| Compound | Case | Functional | Remark | Result |
|---|---|---|---|---|
| InAlP2 (P-4m2) with Be on 6.25% of the Al sites (6.8×10²⁰ cm⁻³) | ordered alloy, periodic array of neutral dopants, at the undoped r2SCAN lattice, no spin-orbit coupling | LAK on r2SCAN geometries | not checked against measurements | doping-induced valence band edge shift (aligned at the host cores) 0.082 eV; spectral weight retained by the valence band edge 99 %; beryllium character of the valence band edge 0.5 %; CBM shift upon doping, with host-core alignment 0.067 eV; spectral weight retained by the conduction band edge 100 %; beryllium character of the conduction band edge 0.5 % |
| α-Ga<sub>2</sub>O<sub>3</sub> (R-3c) doped with Si on 1.56% of the Ga sites (6.5×10²⁰ cm⁻³) | periodic charge-neutral doping, pristine r2SCAN lattice constants, SOC not included | LAK on r2SCAN geometries | not checked against measurements | doping-induced valence band edge shift (aligned at the host cores) -0.008 eV; spectral weight retained by the valence band edge 97 %; silicon character of the valence band edge 0.0 %; CBM shift upon doping, with host-core alignment -0.041 eV; spectral weight retained by the conduction band edge 100 %; silicon character of the conduction band edge 0.6 % |